We ran DD-PBE0 on HSE06 geometries on a complex of Li at the Ga position and Sc at the Ga position in GaN (charge -1, spin 1/2, about C1 symmetry, nucleus: Sc with 4 N at 1.99 to 2.11 Å, part of the defect, 4.65 Å from the atom with the most spin) (remark: transition-metal guests' couplings missed their lab check) and found that its isotropic ⁴⁵Sc hyperfine coupling a is 0.92 MHz and its axial ⁴⁵Sc hyperfine coupling b (A∥ = a + 2b) is 0.83 MHz. When a complex of Sc at the Hf position and Ta at the Hf position in ordered Hf0.5Zr0.5O2 (#7) (polar orthorhombic phase, Hf and Zr in alternate (001) planes, charge +1, spin 1/2, about C1 symmetry, nucleus: Sc with 7 O at 2.11 to 2.42 Å, part of the defect, 2.16 Å from the atom with the most spin) is calculated with PBEsol on HSE06 geometries (remark: transition-metal guests' couplings missed their lab check), the isotropic ⁴⁵Sc hyperfine coupling a is -10.1 MHz and the axial ⁴⁵Sc hyperfine coupling b (A∥ = a + 2b) is -0.27 MHz. We ran DD-PBE0 on HSE06 geometries on Sc at the Hf position in monoclinic HfO2 (charge +1, spin 1, about C1 symmetry, nucleus: Sc with 7 O at 2.11 to 2.21 Å, part of the defect, 2.16 Å from the atom with the most spin) (remark: transition-metal guests' couplings missed their lab check; a lower, rearranged state exists) and found that its isotropic ⁴⁵Sc hyperfine coupling a is -11.7 MHz and its axial ⁴⁵Sc hyperfine coupling b (A∥ = a + 2b) is 0.48 MHz. We ran r²SCAN on HSE06 geometries on a complex of Sc at the Si position and F at an interstitial site in 4H-SiC (#186) (4H polytype, charge -1, spin 1/2, on the quasi-cubic site of Si, about C1 symmetry, nucleus: Sc with 1 F at 2.11 Å and 4 C at 2.11 to 2.26 Å, part of the defect, 2.26 Å from the atom with the most spin) (remark: transition-metal guests' couplings missed their lab check; this charge is never the stable one) and found that its isotropic ⁴⁵Sc hyperfine coupling a is 58.1 MHz and its axial ⁴⁵Sc hyperfine coupling b (A∥ = a + 2b) is 28.1 MHz. When a complex of Sc at the Mg position and Ti at the Mg position in MgO (charge 0, spin 3/2, about C2v symmetry, nucleus: Sc with 6 O at 2.12 to 2.22 Å, part of the defect, 2.71 Å from the atom with the most spin) is calculated with PBEsol on HSE06 geometries (remark: transition-metal guests' couplings missed their lab check; the orbital term is left out, and may be large), the isotropic ⁴⁵Sc hyperfine coupling a is -6.26 MHz and the axial ⁴⁵Sc hyperfine coupling b (A∥ = a + 2b) is 5.79 MHz. We ran HSE on Be on Al's site next to Sc on Al's site in wurtzite AlN (P63mc) (charge 0, spin 1/2, about C1 symmetry, nucleus: Sc with 4 N at 2.04 to 2.08 Å, part of the defect, 3.78 Å from the atom with the most spin) (remark: transition-metal guests' couplings missed their lab check) and found that its isotropic ⁴⁵Sc hyperfine coupling a is -0.21 MHz and its axial ⁴⁵Sc hyperfine coupling b (A∥ = a + 2b) is 0.43 MHz.